{"formula": "MnAl2Se2S2", "sg": "C2", "xc": "r2SCAN and HSE06", "static k value": 7.4}